Calculations on the reaction Ru(Me-amd)2* → Ru(CH3NC(CH3)NCH2)(Me-amd)* + H* on Ru(10-15) (Me-amd: N,N'-dimethylacetamidinate) with harmonic transition-state theory on r²SCAN+rVV10//rev-vdW-DF2 (remark: the same calculation in rev-vdW-DF2 missed its lab check on barriers; the barrier may be far too high, as the path may not begin at the reactant's lowest pose) yield a log10 of the forward rate constant in s⁻¹ (200 °C) of 7.6, a log10 of the forward rate constant in s⁻¹ (300 °C) of 8.5, a log10 of the forward rate constant in s⁻¹ (400 °C) of 9.2 and a log10 of the backward rate constant in s⁻¹ (300 °C, per site at unit coverages) of 4.1.